crystal & space group & system & theory & result \\
\hline
Ba$_2$Zn$_3$Sb$_2$O$_2$ & I4/mmm & - & DFT-r2SCAN & states at the Fermi level 0.026 per eV per atom \\
TbMn$_2$Si$_2$ & I4/mmm & - & DFT-r2SCAN & resistivity times mean free path along worst axis 34.2 ×10⁻¹⁶ Ω m² \\
LiBF4 & P3121 & - & r²SCAN shifted to the HSE06 gap & refractive index at long wavelengths 1.29; electronic permittivity 1.67; refractive index at 589 nm 1.30; birefringence at long wavelengths 0.001; birefringence at 589 nm 0.001; Abbe number 160 \\
Cs$_2$CeS$_2$Cl$_2$ & I4/mmm & - & r²SCAN+rVV10 & quadrupole coupling size (S) 0.652 MHz; highest NQR line (S) 0.330 MHz; field gradient Vzz (Cl) 2.52 ×10²¹ V/m²; field gradient's asymmetry (Cl) 0.00; quadrupole coupling size (Cl) 4.98 MHz; highest NQR line (Cl) 2.49 MHz \\
LaAg$_3$ & Cmcm & - & DFT-r2SCAN & absorption of a small sphere in water (400 to 700 nm) 27 μm²/μm³; absorption of a small sphere in water (700 to 1350 nm) 5.5 μm²/μm³ \\
PbSn$_3$Te$_4$ & Cmmm & - & r²SCAN+rVV10 & electrons per atom (filled shells, Pb 6s) 1.9; band centre from the valence band top (filled shells, Pb 6s) -8.46 eV; electrons per atom (filled shells, Pb 6p) 1.9; electrons per atom (filled shells, Sn 5s) 1.9; band centre from the valence band top (filled shells, Sn 5s) -6.67 eV; electrons per atom (filled shells, Sn 5p) 1.9 \\
Sr$_3$FeRhO$_6$ & R-3c & - & r²SCAN+U & net magnetic moment 0.45 μB/atom \\
LaCo$_2$AlC & Cmcm & - & DFT-r2SCAN & nearest neighbours (Co–C) 1.76 Å; nearest neighbours (Co–Al) 2.51 Å; nearest neighbours (La–C) 2.75 Å \\
ScRuZn & I4mm & 99Ru nuclear gamma resonance (NGR) spectrum & DFT-r2SCAN & isomer shift against Ru metal (Ru) -0.34 mm/s; quadrupole coupling (Ru) 0.18 mm/s; field gradient Vzz (Ru) 2.38 ×10²¹ V/m²; field gradient's asymmetry (Ru) 0.00 \\
Rb$_3$Na$_3$MnBr$_8$ & R-3m & - & r²SCAN+U+rVV10 shifted to the HSE06 gap & onset of direct absorption at 1 per μm 5.23 eV; calculated onset above band gap 0.68 eV; onset of direct absorption at 10 per μm 5.88 eV; direct absorption at 589 nm 0.00 per μm; efficiency of an ideal solar cell 0.5 μm thick by direct absorption 0.0 % \\
Fr$_2$KAt$_3$ & P-3m1 & - & DFT-HSE06 & calculated least direct gap 3.75 eV; calculated band gap with spin-orbit coupling 2.84 eV; calculated least direct gap with spin-orbit coupling 2.84 eV \\
Ti$_3$Rh$_2$IrGa$_3$ & P-62m & - & DFT-r2SCAN & permittivity at 633 nm (ε1) 16; permittivity at 633 nm (ε2) 29 \\